Computed values

Crystal & Case & Theory & Remark & Result \\
\hline
CH$_3$C(CH)OH on Ir(100) & - & RPBE//rev-vdW-DF2 & the same calculation in rev-vdW-DF2 missed its lab check & formation energy (against CH4(g), H2O(g) and H2(g)) 3.39 eV \\
interstitial oxygen in low-density amorphous InGaZnO$_4$ (5.53 g/cm³) & at a site where it rests at charge 0 as a peroxide ion, with O bonded to Ga at 1.86 Å, and O bonded to Zn at 2.12 Å, Zn at 2.14 Å, In at 2.22 Å, Fermi level at the conduction band minimum, against ½O2 & HSE06 (relaxed in HSE06) & a learned potential made the glass; not checked against measurements, and a related check on crystals missed; one site in one model; the glass itself moved as HSE06 relaxed it & formation energy (charge -1) -0.10 eV \\
CF3C(O)CHC(CF)O adsorbed on Al/Cu-terminated θ-CuAl2(101) & - & RPBE//rev-vdW-DF2 & the same calculation in rev-vdW-DF2 missed its lab check & formation energy (against H2O(g), CH4(g), HF(g) and H2(g)) 9.71 eV \\
BF on Rh(100) & - & r²SCAN+rVV10//rev-vdW-DF2 & the same calculation in rev-vdW-DF2 missed its lab check & formation energy (against BH3(g), HF(g) and H2(g)) -3.62 eV \\
O interstitial near the a-Al$_2$O$_3$/β-Ga$_2$O$_3$($\bar{2}$01) interface & 0.7 Å into the β-Ga2O3 from interface 1, bonded to 3 Ga at charge +1, bonded to 3 Ga at charge -2, Fermi level at the VBM of β-Ga2O3, against O2 molecules & HISS & one site in one model; the defect moves or rebonds away from this site; not checked against measurements & formation energy (charge +1) -0.13 eV; formation energy (charge 0) 1.70 eV \\
an Al vacancy near the interface of Al2O3 on Al0.25Ga0.75N(0001) & 6.0 Å into the Al0.25Ga0.75N from interface 1, the Ga face, (0001), of Al0.25Ga0.75N against Al2O3, at a site bonded to 4 N, Fermi level at the VBM of Al0.25Ga0.75N, against fcc Al & HSE06 hybrid DFT & one site in one model; a broken-symmetry spin state; a hybrid's energy for a metal is a doubtful reference; not checked against measurements & formation energy (charge +1) 8.85 eV \\
O interstitial in amorphous In-Ga-Zn-O (In:Ga:Zn = 2:3:1) & site whose q = 0 relaxed structure is a peroxide, cation distances 2.09 Å (Ga), 2.26 Å (In) and 2.42 Å (In) for one O, 2.18 and 2.28 Å (both In) for the other, n-type limit with E$_F$ at the CBM, ½O$_2$ reservoir & HSE06 hybrid DFT & a learned potential made the glass; not checked against measurements, and a related check on crystals missed; one site in one model & formation energy (charge 0) 0.93 eV \\
Hf on Si's site near the interface of Hf0.5Zr0.5O2/SiO2 on Si(001) & 0.1 Å into the amorphous Hf0.5Zr0.5O2 from interface 2, the first interface of SiO2 with Hf0.5Zr0.5O2, at a site bonded to 4 O, Fermi level at the VBM of Si, against hcp Hf and Si & HISS & one site in one model; not converged with the cell's size; a hybrid's energy for a metal is a doubtful reference; not checked against measurements & formation energy (charge 0) -1.86 eV; formation energy (charge -1) 0.72 eV \\
SiH2SiH2 adsorbed on Si-terminated Mo3Si(110) precovered with 4.4 Cl per nm² & 1.35 nm² cell & r²SCAN+rVV10//rev-vdW-DF2 & the same calculation in rev-vdW-DF2 missed its lab check on clean surfaces & formation energy (against SiH4(g) and H2(g)) -2.23 eV; change in adsorption energy from the clean surface (positive if weaker) -0.22 eV \\
fluorine incorporated in place of oxygen in an amorphous oxide of In, Ga and Zn in the atomic ratio 2:1:2 & O site with bond lengths of 2.00, 2.10 Å (O–Zn) and 2.15, 2.18 Å (O–In) before defect formation, ε$_F$ at the CBM, μ = ½E(F$_2$) and ½E(O$_2$) & DD-PBE0 & a learned potential made the glass; not checked against measurements; one site in one model; includes a lasting rearrangement of the glass & formation energy (charge -1) 1.39 eV \\
V_C near the SiO$_2$/4H-SiC(11$\bar{2}$0) interface & 5.3 Å into the 4H-SiC from interface 1, at a site bonded to 4 Si, Fermi level at the VBM of 4H-SiC, against graphite & r2SCAN meta-GGA & one site in one model; not checked against measurements & formation energy (charge +2) 2.36 eV; formation energy (charge +1) 3.46 eV; formation energy (charge 0) 4.77 eV; formation energy (charge -1) 7.12 eV; formation energy (charge -2) 9.54 eV \\
an As vacancy near the interface of Al2O3 on Ga-terminated GaAs(001) & 1.7 Å into the GaAs from interface 1, the upper cation-terminated (001) face of GaAs against Al2O3, at a site bonded to 4 Ga, Fermi level at the VBM of GaAs, against grey As & r2SCAN meta-GGA & one site in one model; the defect moves or rebonds away from this site; not checked against measurements & formation energy (charge -2) 4.81 eV; formation energy (charge -3) 5.30 eV \\
Cl_O defect in a-In-Ga-O (In/Ga = 3/1) & O site with bond lengths of 1.89, 1.98 Å (O–Ga) and 2.15, 2.45 Å (O–In) before defect formation, ε$_F$ at the CBM, μ = ½E(Cl$_2$) and ½E(O$_2$) & r2SCAN meta-GGA & a learned potential made the glass; not checked against measurements; one site in one model; includes a lasting rearrangement of the glass & formation energy (charge +1) 1.68 eV \\
CH$_2$CHCH adsorbate on the RhAl(110) slab with mixed Al–Rh termination and a pre-existing adlayer of 5.9 Al(CH$_3$) units per nm² & surface cell area 1.01 nm² & rev-vdW-DF2 & this method missed its lab check on clean surfaces; the layer rearranges into a higher form than its reference, and a lower one may exist; an adsorbed state may be short-lived & formation energy (against CH4(g) and H2(g)) 4.83 eV; change in adsorption energy from the clean surface (positive if weaker) 1.61 eV \\
a Ge vacancy near the interface of pseudomorphic Si0.5Ge0.5 on Si(001) & 7.7 Å into the Si0.5Ge0.5 from interface 1, at a site bonded to 3 Ge + 1 Si, Fermi level at the VBM of Si0.5Ge0.5, against Ge & HISS & one site in one model; a nearby site is lower; a lower state of another sort isn't counted; not checked against measurements & formation energy (charge 0) 3.65 eV; formation energy (charge -1) 4.06 eV \\
CH3N(CH2)CH2 adsorbed on Al-terminated Ni2Al3(10-11) & - & r²SCAN+rVV10//rev-vdW-DF2 & the same calculation in rev-vdW-DF2 missed its lab check & formation energy (against CH4(g), NH3(g) and H2(g)) 1.64 eV \\